Calculated properties

DFT-r2SCAN run on Hf2ZrGeO8 [P2/m], (001) in-plane biaxial strain of -1.5% finished: hole effective mass mh* harmonically averaged over directions = 1.999 m_0, E_strained − E_unstrained = 5.545 meV atom⁻¹, ⟨σ∥⟩ (tension positive) = -4.833 GPa
PW91 run on CoPtAl [P3m1] (remark: doubtful: it includes the strain energy of another functional's geometry) finished: enthalpy of formation = -0.3 eV atom⁻¹
PET-OMat-S (machine-learned potential) run on Ta3CN2 [Amm2], under uniaxial strain of +1.5% in the [010] direction finished: volume = 12 A^3/atom
DFT-PBE run on TaMoC2 [R-3m], at 6 GPa finished: volume = 11 A^3/atom